DFT results

| Crystal | Symmetry | System | Method | Remark | Result |
|---|---|---|---|---|---|
| Co3Ga2Ge2 | C2/m, no. 12 | - | r2SCAN | - | lattice constant a 5.600 Å; lattice constant b 11.50 Å; lattice constant c 3.888 Å; density 8.503 g/cm³; mean distance to the nearest neighbour 2.380 Å; mean distance from Ge to its 12 nearest neighbours 2.641 Å |
| Ga7Te10 | R32, no. 155 | Cr incorporated on the Te sublattice (CrTe) (site 5 of 5), 1 in 20 | HSE06 | - | lattice constant a 14.38 Å; lattice constant c 17.81 Å; mean distance from the doped site to its 3 nearest neighbours 2.805 Å; change in volume per atom -4.459 % |
| TaNbW4 | P-3m1, no. 164 | - | MACE-MPA-0 (machine-learned potential) | - | bulk modulus 325 GPa |
| Ti5Al11 | P4mm, no. 99 | neutral Ti vacancy (VTi) (site 4 of 5), 32-atom cell, Ti-rich | PBEsol | - | formation energy 1.98 eV |
| Ca3Ag3As2Sb | P-62m, no. 189 | (10-10)-oriented surface, 18.7 Å film | LDA | doubtful: it includes the strain energy of another functional's geometry | surface energy 1.06 J/m² |
| NiAs-type SnCu | - | Pd incorporated on the Sn sublattice (PdSn), 25% Pd | PBEsol | - | density of states within about 0.4 eV of the Fermi level 0.444 states/eV per atom |
| Pb2Sn3HgS6 | P1 | neutral Hg-on-Pb antisite (site 2 of 2), 36-atom cell | PBEsol | - | mean outward shift of the defect site's first shell of neighbours -0.130 Å; largest shift of a host atom 0.861 Å |
| ScMnPt2 | I4/mmm | (100) surface, 6.1 Å film | PBEsol | - | work function 4.14 eV |
| Sc2InAlN4 | P4/mmm, no. 123 | (110)-oriented surface, 6.7 Å film | r²SCAN+D3(BJ)-ATM | - | surface energy 1.23 J/m² |
| V4W3Cr | P4/mmm, no. 123 | (110)-oriented surface, 8.5 Å film | HSE06 | - | density of states within about 0.2 eV of the Fermi level 0.753 states/eV per atom |
| YPtSi | Pnma, no. 62 | neutral Y interstitial (Y_i), 24-atom cell, from the pure elements | LDA | doubtful: it includes the strain energy of another functional's geometry | formation energy 3.43 eV |
| Rb2CdGe | Cmcm | Bi substituting for Ge, 1 in 8 | r2SCAN | doubtful | substitution energy -0.66 eV |
| Zr4NbAu3 | P4/mmm | In substituting for Au (8-fold site), 1 in 12 | PET-MAD-S 1.6 (machine-learned potential) | - | substitution energy 0.38 eV |
| B2 VRu | - | As incorporated on the vanadium sublattice (As_V), 1 in 16 | r²SCAN+D3(BJ)-ATM | - | density of states within about 0.4 eV of the Fermi level 0.954 states/eV per atom; spin polarisation near the Fermi level 55.49 %; net spin moment of the cell 11.22 μB; largest spin moment on one atom 1.090 μB |
| ScBr3 | - | two-dimensional crystal | sX-LDA | - | calculated widest gap near the Fermi level 4.240 eV; calculated gap between filled and empty levels 4.240 eV |
| Pt2Ge | P31m, no. 157 | Au incorporated on the Pt sublattice (AuPt) (11-fold site), 1 in 18 | r2SCAN | - | density of states within about 0.4 eV of the Fermi level 0.164 states/eV per atom |
| Hf2Zr6CN7 | P-1, no. 2 | Nb incorporated on the Zr sublattice (NbZr) (site 3 of 3), 1 in 12 | PBEsol | - | density of states within about 0.4 eV of the Fermi level 0.310 states/eV per atom |
| Ti3Ge2 | P4/mbm, no. 127 | neutral Ge on the Ti site (GeTi) (4-fold site), 30-atom cell | optB86b-vdW | - | density of states within about 0.4 eV of the Fermi level 0.747 states/eV per atom |
| Mg3Pt7 | C2/m, no. 12 | - | PBEsol | - | bulk modulus 193 GPa |
| Nb5W4Al | P4/mmm, no. 123 | - | PET-MAD-S 1.6 (machine-learned potential) | - | formation energy -0.06 eV per atom |
| Cd5ZnS2Te4 | P3m1 | neutral Te vacancy (site 3 of 4), 48-atom cell | r2SCAN | - | calculated widest gap near the Fermi level 0.713 eV; calculated gap between filled and empty levels 0.713 eV |
| NpCu2Ge2 | I4/mmm, no. 139 | Mn incorporated on the Cu sublattice (MnCu), 1 in 10 | SevenNet-0 (machine-learned potential) | - | substitution energy -0.31 eV |
| Fe4Si3Ge | Im-3m | - | MACE-MPA-0 (machine-learned potential) | - | shear modulus (Hill average) 134.0 GPa; Young's modulus (Hill average) 351.3 GPa; highest zone-centre vibration of the computed cell 379.0 cm⁻¹; energy of mixing from FeSi and FeGe in the Pm-3m structure 27.25 meV/atom; Poisson's ratio (Hill average) 0.311; longitudinal speed of sound in a polycrystal 8.077 km/s |
| Ga2Al4N3P3 | Cm, no. 8 | - | DD-RSH-CAM | - | calculated widest gap near the Fermi level 1.143 eV; calculated gap between filled and empty levels 1.143 eV |